optB88-vdW run on Y2RhPd (Fm-3m) (remark: doubtful: it includes the strain energy of another functional's geometry) finished: ΔH_f = -0.9 eV/atom